First-principles data

r2SCAN gives an O atom (bonded to 1 In and 3 Zn; 3.54 Å from the defect) at an O vacancy (charge +2; the missing O was bonded to 2 Ga and 1 Zn; nearest metals Zn at 1.8 Å, Ga at 2.2 Å, Ga at 2.3 Å, Zn at 2.9 Å and Zn at 3.4 Å) in amorphous InGaZnO₄ (remark: not checked against measurements; a learned potential made the glass; without the cell's charged background, about 0.2 eV higher per unit of positive charge; with the core hole its sign may differ) an initial-state O 1s binding-energy shift (relative to its element's mean in the defect-free film) of -0.47 eV and an initial-state O 1s binding-energy shift (relative to the same atom without the defect) of -0.36 eV.

HSE06 ΔSCF on r2SCAN+rVV10 geometries gives an Al atom (bonded to 2 C and Cl, and to O of the surface) of intact adsorbed AlMe2Cl on TMS-functionalized α-cristobalite SiO₂(101) with 2.4 O-TMS and 2.4 OH per nm² (coverage 0.61 per nm²) (remark: its lab check passed, but had no case like this; one of several forms of this termination; its calibration, in a metal, may not carry over) a core-level Al 2p3/2 binding energy (from the vacuum level of the adsorbate-free surface, calibrated to one measured line) of 78.30 eV.